Computed values

[DD-PBE0 on HSE06 geometries] c-boron nitride, carbon-carbon pair (C_B–C_B), charge -1, spin 1/2, about C1 symmetry, nucleus: B with 4 N at 1.49 to 1.59 Å, 2.81 Å from the atom with the most spin (remark: this charge is never the stable one): a_iso(¹¹B) = -8.79 MHz, A_dip(¹¹B) (A∥ = A_iso + 2A_dip) = 1.44 MHz, nuclear quadrupole coupling constant of ¹¹B = -0.85 MHz, ∫(ρ↑ − ρ↓) dV over the atom's Voronoi cell = 0.004 electrons